{"formula": "amorphous mixed oxide of indium, gallium and zinc in the atomic proportions 1:3:2", "case": "O atom (bonded to 3 Ga; 1.78 Å from the defect) at an O vacancy (charge +2; the missing O was bonded to 3 Ga; nearest metals Ga at 1.9 Å, Ga at 2.1 Å, Ga at 2.4 Å, Ga at 3.3 Å and Ga at 3.3 Å)", "xc": "LAK on r2SCAN geometries", "remark": "such values missed their lab check; a learned potential made the glass; includes a lasting rearrangement of the glass", "¹⁷O quadrupolar coupling constant C_Q [MHz]": 5.68}
{"formula": "amorphous mixed oxide of indium, gallium and zinc in the atomic proportions 2:1:3", "case": "O atom (bonded to 1 In, 1 Ga and 2 Zn; 3.23 Å from the defect) at interstitial H (charge -1; as a hydroxyl; nearest metals Zn at 2.4 Å, Ga at 2.5 Å, Ga at 2.5 Å, Ga at 2.6 Å and Zn at 3.3 Å)", "xc": "DFT-r2SCAN", "remark": "such values missed their lab check; a learned potential made the glass; metals trap two of the electrons, and in HSE06 such forms are almost never as stable as charge +1; includes a lasting rearrangement of the glass", "¹⁷O quadrupolar coupling constant C_Q [MHz]": -3.80, "EFG asymmetry parameter η": 0.81}
{"formula": "amorphous indium gallium oxide with an atomic In:Ga ratio of 1:2", "case": "O atom (bonded to 1 In and 2 Ga at 1.86 to 2.13 Å), defect-free, melt-quenched sample 3", "xc": "r2SCAN with semicore states", "remark": "such values missed their lab check; a learned potential made the glass", "¹⁷O quadrupolar coupling constant C_Q [MHz]": 2.18}
{"formula": "amorphous gallium zinc oxide with an atomic Ga:Zn ratio of 5:1", "case": "O atom (bonded to 3 Ga; 2.79 Å from the defect) at an O vacancy holding two H (charge +2; as one H on metal and a hydroxyl; the missing O was bonded to 3 Ga; nearest metals Ga at 1.8 Å, Ga at 2.0 Å, Ga at 2.2 Å, Ga at 3.1 Å and Zn at 3.6 Å)", "xc": "DFT-r2SCAN", "remark": "such values missed their lab check; a learned potential made the glass", "¹⁷O quadrupolar coupling constant C_Q [MHz]": 4.31, "EFG asymmetry parameter η": 0.31}
{"formula": "amorphous indium zinc oxide with an atomic In:Zn ratio of 2:1", "case": "O atom (bonded to 3 In and 1 Zn; 2.94 Å from the defect) at an O vacancy (charge +2; the missing O was bonded to 3 In; nearest metals In at 2.1 Å, In at 2.5 Å, In at 2.8 Å, Zn at 3.0 Å and Zn at 3.3 Å)", "xc": "LAK on r2SCAN geometries", "remark": "such values missed their lab check; a learned potential made the glass; includes a lasting rearrangement of the glass", "¹⁷O quadrupolar coupling constant C_Q [MHz]": -1.20}
{"formula": "amorphous mixed oxide of indium, gallium and zinc in the atomic proportions 2:3:1", "case": "O atom (bonded to 4 In; 2.83 Å from the defect) at an O vacancy (charge +2; the missing O was bonded to 2 In, 1 Ga and 1 Zn; nearest metals In at 2.3 Å, In at 2.6 Å, Zn at 2.7 Å, Ga at 2.7 Å and In at 3.4 Å)", "xc": "HSE06 on r2SCAN geometries", "remark": "such values missed their lab check; a learned potential made the glass", "¹⁷O quadrupolar coupling constant C_Q [MHz]": -1.97}
{"formula": "amorphous In-Zn oxide (In:Zn = 5:1)", "case": "O atom (bonded to 4 In; 3.89 Å from the defect) at an O vacancy holding two H (charge 0; as two H on metals; the missing O was bonded to 3 In; nearest metals In at 1.8 Å, In at 2.3 Å, In at 2.4 Å, In at 3.1 Å and In at 3.3 Å)", "xc": "LAK on r2SCAN geometries", "remark": "such values missed their lab check; a learned potential made the glass", "¹⁷O quadrupolar coupling constant C_Q [MHz]": 2.30}
{"formula": "amorphous In-Zn oxide (In:Zn = 1:2)", "case": "O atom (bonded to 2 In and 2 Zn; 3.19 Å from the defect) at an O vacancy holding one H (charge -1; as H on metal; the missing O was bonded to 3 Zn; nearest metals Zn at 1.7 Å, Zn at 1.7 Å, Zn at 2.8 Å, Zn at 3.1 Å and In at 3.1 Å)", "xc": "LAK on r2SCAN geometries", "remark": "such values missed their lab check; a learned potential made the glass; it may ionize in a larger cell; metals trap two of the electrons, and in HSE06 such forms are almost never as stable as charge +1; includes a lasting rearrangement of the glass", "¹⁷O quadrupolar coupling constant C_Q [MHz]": 2.71}
{"formula": "amorphous gallium zinc oxide with an atomic Ga:Zn ratio of 1:5", "case": "O atom (bonded to 3 Zn; to 4 Zn without the defect; 3.74 Å from the defect) at interstitial H (charge -1; as a hydroxyl; nearest metals Zn at 2.3 Å, Zn at 2.3 Å, Ga at 2.4 Å, Zn at 2.4 Å and Zn at 2.6 Å)", "xc": "HSE06 on r2SCAN geometries", "remark": "such values missed their lab check; a learned potential made the glass; it may ionize in a larger cell; metals trap two of the electrons, and in HSE06 such forms are almost never as stable as charge +1", "¹⁷O quadrupolar coupling constant C_Q [MHz]": 2.06}
{"formula": "amorphous In-Ga-Zn oxide (In:Ga:Zn = 1:4:1)", "case": "O atom (bonded to 1 In, 1 Ga and 1 Zn; 3.45 Å from the defect) at interstitial H (charge +1; as a hydroxyl; nearest metals Ga at 2.4 Å, Ga at 2.4 Å, Ga at 2.7 Å, In at 3.1 Å and Ga at 3.1 Å)", "xc": "DFT-r2SCAN", "remark": "such values missed their lab check; a learned potential made the glass", "¹⁷O quadrupolar coupling constant C_Q [MHz]": 4.97, "EFG asymmetry parameter η": 0.87}
{"formula": "amorphous mixed oxide of indium, gallium and zinc in the atomic proportions 1:3:6", "case": "O atom (bonded to 2 Ga and 2 Zn; 3.00 Å from the defect) at interstitial H (charge -1; as H on metal; nearest metals Zn at 1.7 Å, Zn at 1.9 Å, Zn at 2.0 Å, Zn at 3.1 Å and Zn at 3.4 Å)", "xc": "DFT-r2SCAN", "remark": "such values missed their lab check; a learned potential made the glass; usually not the lowest form at this charge; includes a lasting rearrangement of the glass", "¹⁷O quadrupolar coupling constant C_Q [MHz]": -2.16, "EFG asymmetry parameter η": 0.31}
{"formula": "amorphous mixed oxide of indium, gallium and zinc in the atomic proportions 3:2:1", "case": "O atom (bonded to 2 In and 1 Ga; 3.27 Å from the defect) at an O vacancy (charge 0; the missing O was bonded to 2 In, 1 Ga and 1 Zn; nearest metals Zn at 1.5 Å, Ga at 1.7 Å, In at 2.2 Å, In at 2.7 Å and In at 3.2 Å)", "xc": "LAK on r2SCAN geometries", "remark": "such values missed their lab check; a learned potential made the glass", "¹⁷O quadrupolar coupling constant C_Q [MHz]": 3.71}
{"formula": "amorphous gallium zinc oxide with an atomic Ga:Zn ratio of 1:1", "case": "O atom (bonded to 2 Ga and 1 Zn; 3.18 Å from the defect) at an O vacancy holding one H (charge +1; as H on metal; the missing O was bonded to 1 Ga and 2 Zn; nearest metals Zn at 2.0 Å, Ga at 2.1 Å, Zn at 2.3 Å, Ga at 2.9 Å and Ga at 3.2 Å)", "xc": "DFT-r2SCAN", "remark": "such values missed their lab check; a learned potential made the glass", "¹⁷O quadrupolar coupling constant C_Q [MHz]": -3.63, "EFG asymmetry parameter η": 0.56}
{"formula": "amorphous mixed oxide of indium, gallium and zinc in the atomic proportions 5:1:6", "case": "O atom (bonded to 4 Zn; 3.88 Å from the defect) at interstitial H (charge +1; as a hydroxyl; nearest metals Zn at 2.4 Å, Ga at 2.5 Å, In at 2.7 Å, In at 2.7 Å and In at 3.0 Å)", "xc": "HSE06 on r2SCAN geometries", "remark": "such values missed their lab check; a learned potential made the glass; includes a lasting rearrangement of the glass", "¹⁷O quadrupolar coupling constant C_Q [MHz]": 2.66}
{"formula": "amorphous indium gallium oxide with an atomic In:Ga ratio of 1:5", "case": "O atom (bonded to 1 In and 2 Ga; 3.97 Å from the defect) at interstitial H (charge +1; as a hydroxyl; nearest metals Ga at 2.4 Å, Ga at 2.5 Å, Ga at 2.6 Å, In at 2.8 Å and Ga at 2.8 Å)", "xc": "DFT-r2SCAN", "remark": "such values missed their lab check; a learned potential made the glass; the sign means little, as η is near 1", "¹⁷O quadrupolar coupling constant C_Q [MHz]": 4.39, "EFG asymmetry parameter η": 0.95}
{"formula": "amorphous mixed oxide of indium, gallium and zinc in the atomic proportions 2:1:1", "case": "O atom (bonded to 1 In, 1 Ga and 2 Zn; 3.04 Å from the defect) at an O vacancy holding one H (charge -1; as H on metal; the missing O was bonded to 3 In and 1 Zn; nearest metals In at 1.8 Å, In at 2.1 Å, Zn at 2.2 Å, In at 2.3 Å and Ga at 3.2 Å)", "xc": "LAK on r2SCAN geometries", "remark": "such values missed their lab check; a learned potential made the glass; it may ionize in a larger cell; metals trap two of the electrons, and in HSE06 such forms are almost never as stable as charge +1", "¹⁷O quadrupolar coupling constant C_Q [MHz]": 3.76}